Simulation summary

AuYSrTe$_3$ [P2$_1$/m], electrons by HSE06 + spin-orbit coupling -> Seebeck coefficient at 300 K (doping 1e+18 per cm³) -385 μV/K, Seebeck coefficient at 300 K (doping 1e+19 per cm³) -196 μV/K, Seebeck coefficient at 300 K (doping 1e+20 per cm³) -63 μV/K
V$_4$Ag$_2$CaO$_{12}$ [P4/nbm], holes by HSE06 + spin-orbit coupling (remark: The holes are so heavy that they may hop rather than move in bands, which the calculation assumes) -> Seebeck coefficient at 300 K (doping 1e+18 per cm³) 662 μV/K, Seebeck coefficient at 300 K (doping 1e+19 per cm³) 464 μV/K, Seebeck coefficient at 300 K (doping 1e+20 per cm³) 273 μV/K, Seebeck coefficient at 300 K (doping 1e+21 per cm³) 116 μV/K